Calculated properties

Ti₄SiB in P4/mcc, no. 124 by r²SCAN => bulk modulus 158 GPa